Simulation summary

When an inhibitor layer of 3-hexyne (bound by hexyne + H* → C6H11*) on amorphous TiO2 with 4.1 OH per nm² (1.46 nm² cell) is calculated with rev-vdW-DF2//r²SCAN+rVV10 (remark: r2SCAN+rVV10 missed its lab check on layers' densities and losses; one patch of a glass that a learned potential made; sensitive to the site), the reaction energy per added molecule (from 0 to 0.7 per nm²) is -1.87 eV, the reaction energy per added molecule (from 0.7 to 1.4 per nm²) is -1.63 eV, the reaction energy per added molecule (from 1.4 to 2 per nm²) is -1.67 eV, the reaction energy per added molecule (from 2 to 2.7 per nm²) is -1.50 eV and the reaction energy per added molecule (from 2.7 to 3.4 per nm²) is -1.14 eV. We ran rev-vdW-DF2//r²SCAN+rVV10 on an inhibitor layer of HCOOH (bound by HCOOH → CHO2* + ½ H2) on clean TiN(100) (1.78 nm² supercell) (remark: r2SCAN+rVV10 missed its lab check on layers' densities and losses; its electronic state is in doubt) and found that its reaction energy per added molecule (from 3.9 to 4.5 per nm²) is -2.18 eV, its reaction energy per added molecule (from 4.5 to 5 per nm²) is -2.16 eV, its reaction energy per added molecule (from 5 to 5.6 per nm²) is -2.05 eV and its reaction energy per added molecule (from 5.6 to 6.2 per nm²) is 0.01 eV. When an inhibitor layer of butylamine (bound by BuNH2 + OH* → C4H10N* + H2O) on a-SiO₂ with a surface OH coverage of 4.1 per nm² (1.45 nm² supercell) is calculated with rev-vdW-DF2//r²SCAN+rVV10 (remark: r2SCAN+rVV10 missed its lab check on layers' densities and losses; one patch of a glass that a learned potential made; the slab has a lower form; this layer may not form), the reaction energy per added molecule (from 0 to 0.7 per nm²) is -0.01 eV, the reaction energy per added molecule (from 0.7 to 1.4 per nm²) is 0.17 eV, the reaction energy per added molecule (from 1.4 to 2.1 per nm²) is 0.16 eV and the reaction energy per added molecule (from 2.1 to 2.8 per nm²) is 0.16 eV. We ran optB88-vdW//r²SCAN+rVV10 on an inhibitor layer of acetylacetone (enol) (bound by Hacac + NH2* → C5H7O2* + NH3) on amorphous Si₃N₄ with 4.3×10¹⁴ cm⁻² NH₂ and 4.3×10¹⁴ cm⁻² NH (1.16 nm² supercell) (remark: r2SCAN+rVV10 missed its lab check on layers' densities and losses; one patch of a glass that a learned potential made; the slab has a lower form; this layer may not form) and found that its reaction energy per added molecule (from 0 to 0.9 per nm²) is -0.56 eV, its reaction energy per added molecule (from 0.9 to 1.7 per nm²) is -0.41 eV, its reaction energy per added molecule (from 1.7 to 2.6 per nm²) is -0.57 eV, its reaction energy per added molecule (from 2.6 to 3.4 per nm²) is -0.23 eV and its reaction energy per added molecule (from 3.4 to 4.3 per nm²) is 1.78 eV. When an ordered monolayer of the silanetriol C12H28O3Si (O-H* + R-Si(OH)3 → O-Si(OH)2R* + H2O, R = dodecyl) on hydroxylated α-Al2O3(0001), with 15.3 bridging OH per nm² is calculated with rev-vdW-DF2 (remark: not checked against measurements; the silanes aren't cross-linked; a small difference, which magnifies errors), the reaction energy per added molecule (on going from 3.41 to 5.11 per nm², negative if favourable) is 0.0 eV. When an ordered monolayer of the phosphonic acid C8H19O3P (R-PO(OH)2 → RPO3* + H2, R = octyl) on (0001) face of bare ruthenium is calculated with optB88-vdW on rev-vdW-DF2 geometries (remark: not checked against measurements; a small difference, which magnifies errors), the reaction energy per added molecule (on going from 3.17 to 3.97 per nm², negative if favourable) is -3.7 eV and the reaction energy per added molecule (on going from 3.97 to 4.54 per nm², negative if favourable) is -2.8 eV. When an ordered monolayer of the carboxylic acid C7H5F9O2 (R-COOH → RCOO* + H*, R = 1H,1H,2H,2H-perfluorohexyl, H* on a surface anion) on clean Cu₂O(111) surface is calculated with r²SCAN+rVV10 on rev-vdW-DF2 geometries (remark: not checked against measurements; a non-stoichiometric surface may be more stable; a small difference, which magnifies errors; at one density or more, protons moved, so the layer isn't quite the equation's product; at one density or more, includes a rearrangement of the surface), the reaction energy per added molecule (on going from 1.61 to 2.15 per nm², negative if favourable) is -1.7 eV and the reaction energy per added molecule (on going from 2.15 to 3.23 per nm², negative if favourable) is -2.2 eV. When an ordered monolayer of the carboxylic acid C12H24O2 (R-COOH → RCOO* + H*, R = undecyl, H* on a surface anion) on HfO₂(001) (monoclinic, clean surface) is calculated with r²SCAN+rVV10 on rev-vdW-DF2 geometries (remark: not checked against measurements; a small difference, which magnifies errors; at one density or more, includes a rearrangement of the surface), the reaction energy per added molecule (on going from 2.53 to 3.79 per nm², negative if favourable) is -3.3 eV. When an ordered monolayer of the phosphonic acid C18H39O3P (R-PO(OH)2 → RPO3H* + ½ H2, R = octadecyl) on (100) face of bare copper is calculated with rev-vdW-DF2 (remark: not checked against measurements; a small difference, which magnifies errors), the reaction energy per added molecule (on going from 3.94 to 4.51 per nm², negative if favourable) is -4.2 eV. When an ordered monolayer of the thiol C4H10S (R-SH → RS* + H*, R = butyl, H* on a surface anion) on WO₃(001) (monoclinic, clean surface) is calculated with BEEF-vdW on rev-vdW-DF2 geometries (remark: not checked against measurements; a small difference, which magnifies errors; at one density or more, protons moved, so the layer isn't quite the equation's product), the reaction energy per added molecule (on going from 1.84 to 3.69 per nm², negative if favourable) is -0.9 eV. When an ordered monolayer of the carboxylic acid C5H10O2 (R-COOH → RCOO* + ½ H2, R = butyl) on (110) face of bare molybdenum is calculated with optB88-vdW on rev-vdW-DF2 geometries (remark: not checked against measurements; a small difference, which magnifies errors; at one density or more, a carboxylate has bent over, and binds through its carbon too), the reaction energy per added molecule (on going from 3.58 to 4.09 per nm², negative if favourable) is -2.4 eV and the reaction energy per added molecule (on going from 4.09 to 4.77 per nm², negative if favourable) is -2.6 eV. We ran optB88-vdW//r²SCAN+rVV10 on an inhibitor layer of phenol (bound by phenol → C6H5O* + ½ H2) on bare W(110) (1.48 nm² cell) (remark: r2SCAN+rVV10 missed its lab check on layers' densities and losses) and found that its reaction energy per added molecule (from 0 to 0.7 per nm²) is -2.92 eV, its reaction energy per added molecule (from 0.7 to 1.3 per nm²) is -2.99 eV, its reaction energy per added molecule (from 1.3 to 2 per nm²) is -3.09 eV and its reaction energy per added molecule (from 2 to 2.7 per nm²) is -1.59 eV. When an inhibitor layer of pyridine (bound by pyridine → C5H4N* + H*) on bare (001) face of TiSi₂ in the C54 structure (Strukturbericht notation) (1.57 nm² supercell) is calculated with r²SCAN+rVV10 (remark: this method missed its lab check on layers' densities and losses; the slab has a lower form), the reaction energy per added molecule (from 0 to 0.6 per nm²) is -1.58 eV, the reaction energy per added molecule (from 0.6 to 1.3 per nm²) is -1.97 eV, the reaction energy per added molecule (from 1.3 to 1.9 per nm²) is -1.54 eV, the reaction energy per added molecule (from 1.9 to 2.6 per nm²) is -1.27 eV, the reaction energy per added molecule (from 2.6 to 3.2 per nm²) is -1.43 eV and the reaction energy per added molecule (from 3.2 to 3.8 per nm²) is -0.75 eV. We ran r²SCAN+rVV10 on rev-vdW-DF2 geometries on an ordered monolayer of the thiol C18H38S (R-SH → RS* + H*, R = octadecyl, H* on a surface anion) on clean GaN(10-10) surface (remark: not checked against measurements; a small difference, which magnifies errors) and found that its reaction energy per added molecule (on going from 2.43 to 3.04 per nm², negative if favourable) is -4.8 eV and its reaction energy per added molecule (on going from 3.04 to 4.06 per nm², negative if favourable) is -4.5 eV.